First-principles data

an independent-particle absorption spectrum (r2SCAN, shifted to HSE06's gap) predicts that kesterite Ag$_{2}$GeS$_{4}$Zn has a calculated absorption onset relative to the band gap of 0.12 eV, a birefringence (λ = 589 nm) of 0.000 and a refractive index at 589 nm of 2.67. r²SCAN gives orthorhombic AsBiCa$_{2}$O$_{6}$ (Cmc2$_{1}$, no. 36) (gap: own, wavelength: 589, thickness: 500) a calculated absorption onset relative to the band gap of 0.40 eV, a calculated Kane energy at the minimum direct band gap of 0.03 eV, a refractive index at 589 nm of 2.01 and a birefringence (λ = 589 nm) of 0.104. an independent-particle absorption spectrum (r2SCAN+rVV10, shifted to G0W0's gap) gives chalcostibite CuS$_{2}$Sb (gap: G0W0, wavelength: 589, thickness: 30) a calculated absorption onset relative to the band gap of 0.09 eV, a refractive index at 589 nm of 4.83 and a birefringence (λ = 589 nm) of 0.706. an independent-particle absorption spectrum (r2SCAN, shifted to G0W0's gap) predicts that cubic Al$_{5}$O$_{12}$Sc$_{3}$ (Ia-3d, no. 230) (gap: G0W0, wavelength: 193, thickness: 500) has a calculated absorption onset relative to the band gap of 0.35 eV, a refractive index at 193 nm of 2.02 and a birefringence (λ = 193 nm) of 0.000. Measurements on O4SiZr (I41/amd) find a refractive index of 1.92 (zircon, at 589 nm, 293 K) and a size of the birefringence of 0.055 (zircon, at 589 nm). an independent-particle absorption spectrum (r2SCAN, shifted to HSE06's gap) predicts that tetragonal O$_{4}$SiZr (I4$_{1}$/amd, no. 141) (gap: HSE06, wavelength: 589, thickness: 500) has a calculated absorption onset relative to the band gap of 0.32 eV, a refractive index at 589 nm of 1.91 and a birefringence (λ = 589 nm) of 0.059. an independent-particle absorption spectrum (r2SCAN, shifted to HSE06's gap) gives orthorhombic O$_{4}$PbSr$_{2}$ (Cmce, no. 64) (gap: HSE06, wavelength: 589, thickness: 500) a calculated absorption onset relative to the band gap of 0.51 eV, a refractive index at 589 nm of 2.09 and a birefringence (λ = 589 nm) of 0.048. an independent-particle absorption spectrum (r2SCAN, shifted to HSE06's gap) gives monoclinic Br$_{9}$Rb$_{2}$Ta$_{3}$ (C2/m, no. 12) a calculated absorption onset relative to the band gap of 0.11 eV, a birefringence (λ = 589 nm) of 0.921 and a refractive index at 589 nm of 3.42. an independent-particle absorption spectrum (r2SCAN, shifted to HSE06's gap) predicts that orthorhombic AgPS (Pnma, no. 62) (gap: HSE06, wavelength: 589, thickness: 500) has a calculated absorption onset relative to the band gap of 0.26 eV, a refractive index at 589 nm of 3.14 and a birefringence (λ = 589 nm) of 0.621. an independent-particle absorption spectrum (r2SCAN, shifted to HSE06's gap) predicts that monoclinic CuNbO$_{3}$ (C2/m, no. 12) (gap: HSE06, wavelength: 589, thickness: 500) has a calculated absorption onset relative to the band gap of 0.06 eV, a refractive index at 589 nm of 2.45 and a birefringence (λ = 589 nm) of 0.252. an independent-particle absorption spectrum (r2SCAN, shifted to HSE06's gap) gives tetragonal Ba$_{2}$HfO$_{4}$ (I4/mmm, no. 139) (gap: HSE06, wavelength: 589, thickness: 500) a calculated absorption onset relative to the band gap of 0.41 eV, a refractive index at 589 nm of 2.00 and a birefringence (λ = 589 nm) of 0.041. an independent-particle absorption spectrum (r2SCAN, shifted to HSE06's gap) gives spinel MgSc$_{2}$Se$_{4}$ (gap: HSE06, wavelength: 589, thickness: 500) a calculated absorption onset relative to the band gap of 0.41 eV, a refractive index at 589 nm of 2.81 and a birefringence (λ = 589 nm) of 0.000. Measurements on O3Sc2 (Ia-3) find a refractive index of 1.88 (at 550 nm). an independent-particle absorption spectrum (r2SCAN, shifted to HSE06's gap) predicts that cubic O$_{3}$Sc$_{2}$ (Ia-3, no. 206) (gap: HSE06, wavelength: 589, thickness: 500) has a calculated absorption onset relative to the band gap of 0.56 eV, a refractive index at 589 nm of 2.01 and a birefringence (λ = 589 nm) of 0.000. an independent-particle absorption spectrum (r2SCAN, shifted to HSE06's gap) predicts that Pb2Ti3O8 (C2/m) has a calculated absorption onset relative to the band gap of 0.75 eV, a birefringence (λ = 589 nm) of 0.119 and a refractive index at 589 nm of 2.34. an independent-particle absorption spectrum (r2SCAN, shifted to HSE06's gap) predicts that orthorhombic Hf$_{2}$N$_{4}$Zr (Pnma, no. 62) has a calculated absorption onset relative to the band gap of 0.35 eV, a birefringence (λ = 589 nm) of 0.224 and a refractive index at 589 nm of 3.14. an independent-particle absorption spectrum (r2SCAN, shifted to G0W0's gap) predicts that cubic Mg$_{3}$Te$_{4}$Zn (P-43m, no. 215) has a calculated absorption onset relative to the band gap of 0.02 eV, a birefringence (λ = 589 nm) of 0.000 and a refractive index at 589 nm of 2.37. an independent-particle absorption spectrum (r2SCAN, shifted to HSE06's gap) predicts that orthorhombic ErNaO$_{6}$Ti$_{2}$ (Pmn2$_{1}$, no. 31) (gap: HSE06, wavelength: 589, thickness: 500) (remark: 4f levels left out) has a calculated absorption onset relative to the band gap of 0.09 eV, a refractive index at 589 nm of 2.29 and a birefringence (λ = 589 nm) of 0.073.